First-principles data

## α-quartz silica (space group P3221, No. 154), B–N complex (B_Si–N_O), charge -1, spin 1/2, about C1 symmetry, nucleus: B with 3 O at 1.47 Å and 1 N at 1.53 Å, part of the defect, 1.53 Å from the atom with the most spin
r2SCAN on HSE06 geometries results
remark: in a test radical the isotropic part was over 25% off the all-electron value
isotropic ¹¹B hyperfine coupling constant: -25.8 MHz
dipolar hyperfine coupling T of ¹¹B (A∥ = a_iso + 2T): 2.68 MHz

## aqueous H2O2 oxidation of the Ge–H bond in the SiGe model cluster Ge(SiH3)F2–H, microsolvated by 3 additional H2O, c(etchant) = 1 mol/L, oxidation in multiple steps
LC-ωPBE-D3(BJ)/SMD//B3LYP-D4 results
remark: this method missed its lab check; ωB97M-V's barriers for Ge and SiGe are far above those from measured etch rates
activation free energy at 25 °C (largest rise from the reactants or any earlier minimum): 154.0 kJ/mol
log10 of the Eyring rate constant per bond (s⁻¹) at 25 °C and 1 M etchant: -14.2

## Sc substituting for Ti at the 180° domain wall on (100) in tetragonal PbTiO3, a and b constrained to SrTiO3 substrate values, total defect charge q = -1, defect at x, y, z = (0.5, 0.5, 0.5) in the non-polar parent phase cell, one per 65 Å² of wall area, no bowing or kinks during wall motion
r2SCAN+rVV10 results
remark: not checked against measurements; uncorrected for its images' field, which can attract the wall
activation energy of the single wall step that crosses the defect, taken in the easier direction: 0.191 eV
ΔE‡ of the domain-wall step through the defect, harder direction: 0.192 eV
ΔE_barrier for the DW to pass the defect, overall, easier direction: 0.423 eV
overall energy barrier for the domain wall to pass the defect, harder direction: 0.424 eV

## wurtzite-structure GaN containing 16.7 at.% zinc and 16.7 at.% silicon relative to total cations, (0001) film, equibiaxial strain 0%, one SQS realization, cell contents Ga32Zn8Si8N48
r2SCAN+rVV10 results
remark: not checked against measurements
stiffened longitudinal acoustic velocity along c: 8.35 km s⁻¹

## bare W(110) slab, bis(cyclopentadienyl)dihydridomolybdenum adsorbed on a full inhibitor layer of acetylacetone (enol) (bound by Hacac → C5H7O2* + ½ H2; 2.7 per nm²), 1.48 nm² of surface per supercell
rev-vdW-DF2//r2SCAN+rVV10 results
remark: not checked against measurements
E_ads of the molecule (negative = bound): -0.48 eV

## unpassivated, adsorbate-free p(2x2) Si(100) with asymmetric surface dimers, reaction PH2(tBu) → PH2* + tBu* (PH2(tBu) = (tert-butyl)phosphine), 1.18 nm² of surface per supercell
r2SCAN+rVV10 results
remark: this method missed its lab check on barriers; a higher saddle may lie on the way; a lower path may exist
barrier height measured from the adsorbed state: 1.57 eV
transition-state energy relative to the separated reactants: -0.23 eV

## bare Cu(111) slab, bis(ethylcyclopentadienyl)ruthenium adsorbed on a full inhibitor layer of 3-hexyne (bound by hexyne → C6H9* + ½ H2; 2.7 per nm²), 1.48 nm² supercell, gas pressure 10 Pa
transition-state theory on rev-vdW-DF2//r2SCAN+rVV10 results
remark: not checked against measurements; with estimated vibrations
log10 of the equilibrium fractional coverage by the intact molecule at 250 °C, ignoring reactions: -9.8

## CBr2I⁺ formation from gas-phase CFBr2I (e⁻ + CFBr2I → CBr2I⁺ + F + 2e⁻)
ωB97M-V//ωB97X-D3(BJ) results
Eth (thermochemical, 0 K): 12.11 eV